Simulation summary

With r²SCAN+rVV10 and r²SCAN, we obtain for CuGaTeSe (space group Cc, no. 9) (remark: signs depend on the cell's orientation) a piezoelectric stress coefficient e11 of -0.04 C m⁻², a piezoelectric stress coefficient e12 of 0.00 C m⁻², a piezoelectric stress coefficient e13 of -0.02 C m⁻², a piezoelectric stress coefficient e15 of 0.06 C m⁻², a piezoelectric stress coefficient e24 of -0.06 C m⁻² and a piezoelectric stress coefficient e26 of 0.02 C m⁻².